Calculated properties

- [In(H2P2O7)(H2O)5]+ (solvent: water), octahedral, singlet, ligand bound by 1 phosphoryl O, protonated at phosphoryl O ×2; ligand, in any protonation state: pyrophosphate: ωB97M-V/SMD//B3LYP-D4 with no outer waters Wiberg bond order from In to the ligand's phosphoryl O 0.43, minimum indium–water Wiberg bond index 0.30, maximum In–OH₂ Wiberg bond index 0.34